Calculated properties

With hybrid DFT (HSE06), we obtain for the Rh4CoNi5(100) surface (C2/m, monoclinic) (slab thickness = 6.4 Å) a calculated band-gap energy of 0.00 eV.
Calculations on GaAlSSe2 (Cc, monoclinic) with PBEsol+D3(BJ) yield a calculated band-gap energy of 2.20 eV.
With GW (G0W0@r2SCAN), we obtain for Ba2SrTi2O7 (Cmmm) a calculated band-gap energy of 3.53 eV.
Calculations on a (100)-oriented film of Ca2AgIn (t_film ≈ 10 Å, surface ∥ parent {110}_cubic, outermost Ca → La) with DFT (PBEsol) yield a calculated band-gap energy of 0.00 eV.
With DFT (r2SCAN), we obtain for a (101) film of Ti2Pd (about 12 Å thick, with Hf for the outermost Ti) a calculated band-gap energy of 0.00 eV.
With hybrid DFT (HSE06), we obtain for the (001) surface of LaRuSn (C2/m) (19.9 Å film) a calculated band-gap energy of 0.00 eV.
With DFT (PBEsol), we obtain for the Zr2Mo3Si4(010) surface (P21/c, monoclinic) (slab thickness = 6.7 Å) a calculated band-gap energy of 0.00 eV.
With HISS, we obtain for the MgCd2O3(010) surface (Cc, monoclinic) (slab thickness = 10.4 Å) a calculated band-gap energy of 3.11 eV.
Calculations on ordered Ba0.75Sr1.25Bi2O5 (Pm, monoclinic) with hybrid DFT (HSE06) yield a calculated band-gap energy of 3.29 eV.
Calculations on the (11-20) surface of RaGaAs (P3m1) (8.7 Å film) with HISS yield a calculated band-gap energy of 0.62 eV.
Calculations on Zr8Cr2FePt (C222, orthorhombic) with DFT (r2SCAN) yield a calculated band-gap energy of 0.00 eV.
Calculations on Ba2Ag2HfS5 (P-1, triclinic) with PBE0 yield a calculated band-gap energy of 1.78 eV.
Calculations on the TiGa(001) surface (I41/amd, tetragonal) (slab thickness = 9.6 Å) with SCAN+rVV10 yield a calculated band-gap energy of 0.00 eV.
Calculations on KIrS2 (R-3m) with HSEsol yield a calculated band-gap energy of 2.24 eV.
Calculations on the (0001) surface of Pt3Cu2 (R-3m) (10.8 Å film) with hybrid DFT (HSE06) yield a calculated band-gap energy of 0.00 eV.
With hybrid DFT (HSE06), we obtain for the YNiGe2(001) surface (Cmcm, orthorhombic) (slab thickness = 8.3 Å) a calculated band-gap energy of 0.00 eV.